Simulation summary

We ran harmonic transition-state theory on rev-vdW-DF2 on the reaction Ru(dmbd)(CO)3* → Ru(CO)3* + dmbd* on Ru(0001) precovered with 0.6 dmbd per nm² (1.59 nm² cell, dmbd: 2,3-dimethylbutadiene) (remark: this method missed its lab check on clean surfaces' barriers; DFT didn't follow the whole path; may be too fast, as any rise to the separated fragments isn't counted) and found that its log10(reaction probability per collision from the gas) at 300 °C, site blocking by the layer ignored is 0.0. When the dissociation of adsorbed MoO$_{2}$Br$_{2}$ into adsorbed MoOBr$_{2}$ and O on O-precovered Mo(110) (6.2 O atoms per nm²) (periodic surface cell of 1.12 square nanometres) is calculated with harmonic transition-state theory on rev-vdW-DF2 (remark: this method missed its lab check on clean surfaces' barriers; the layer rearranges into a higher form than its reference, and a lower one may exist; may be too fast, as any rise to the separated fragments isn't counted), the log10(reaction probability per collision from the gas) at 300 °C, site blocking by the layer ignored is 0.0. We ran harmonic transition-state theory on RPBE//rev-vdW-DF2 on the reaction Rh(acac)(cod)* → Rh(CH3C(O)CHC(CH2)O)(cod)* + H* on Rh(111) precovered with 2.5 CH3 per nm² (1.57 nm² cell, acac: acetylacetonate, cod: 1,5-cyclooctadiene) (remark: the search may have missed a lower arrangement of the layer; any barrier to entering the layer is left out; may be too fast, as any rise to the separated fragments isn't counted) and found that its log10(reaction probability per collision from the gas) at 300 °C, site blocking by the layer ignored is -14.1. We ran harmonic transition-state theory on rev-vdW-DF2 on the surface dissociation step N$_{2}$(ad) → 2 N(ad) on iridium(211) with a pre-existing fluorine coverage of 11.0 atoms per nm² (periodic surface cell of 1.09 square nanometres) (remark: this method missed its lab check on clean surfaces' barriers; the barrier may be too high, as the path starts above the reactants' lowest state; the layer rearranges into a higher form than its reference, and a lower one may exist) and found that its log10(reaction probability per collision from the gas) at 300 °C, site blocking by the layer ignored is -21.0.